Formula, Space group, Case, Theory, Remark, Substitution energy [eV]
Ba2 Li2 S5 Zr1, "C2/m, no. 12", "Pt substitutional on Li (PtLi), 1 in 6", r²SCAN, -, 3.23
Pt2 Se7 Te1 Zr2, "P3m1, no. 156", "Sc substitutional on Zr (ScZr) (site 1 of 2), 1 in 6", LDA, doubtful: it includes the strain energy of another functional's geometry, -0.56
In8PAs3Sb4, Pmm2, "Si substituting for In (site 8 of 8), 1 in 16", MACE-MPA-0 (machine-learned potential), -, 0.85
Ca1 O8 Te1 Zr2, "Cmmm, no. 65", "P substitutional on O (PO) (next to 1 Ca, 1 Te and 1 Zr), 1 in 16", r2SCAN+D3(BJ), -, 5.85